Computed values

crystal & symmetry & functional & formation energy relative to the convex hull [meV atom⁻¹] & energy of cohesion [eV per atom] & ρ [g/cm³] \\
\hline
YS$_{3}$H$_{3}$ & P6$_{3}$/m & DFT (r2SCAN) & 17 & 3.81 & 2.81 \\